crystal  system  method  remark  result
Ru(0001), with a quarter layer of O in hcp hollows (2×2)  Hf atom (bonded to 4 F, and to O of the surface) of intact adsorbed HfF4, coverage 0.99 per nm²  RPBE ΔSCF on r²SCAN+rVV10 geometries  its lab check passed, but had no case like this; its calibration, in a metal, may not carry over; less sure for a transition metal in a compound  Fermi-referenced Hf 4f7/2 XPS binding energy calibrated to a single measured peak 16.32 eV
the gas-phase dissociation MoO2Cl2(SMe2)⁺ (rearranged) → MoOCl2(SMe2) + O⁺  -  ωB97M-V//ωB97X-D3(BJ)  not checked against measurements; a ground state's spin is unsure  D(0 K) 10.69 eV
product complex of the gas-phase ligand exchange CuCl + Al(N(CH3)2)3 → Cu(N(CH3)2) + Al(N(CH3)2)2Cl  singlet spin state  ωB97X-D3(BJ)  -  Al–Cl separation for the bond created by the reaction 2.16 Å; Mayer bond order for the aluminum–chlorine bond established in the course of the reaction 1.09
pristine AlN(101̄0)  surface Al atom (bonded to 3 N, and to C of the adsorbate; 0.1 Å above the adsorbate-free surface's top heavy atom) beside intact adsorbed GaMe3, 1.08 nm⁻² coverage  r²SCAN on r²SCAN+rVV10 geometries  partly dissociated, with a bond stretched by over 18%; at best metastable, as a reacted form is lower  Al Bader charge (ground state) 2.38 e; Bader charge on Al in the core-hole state, including the charge of the hole 2.59 e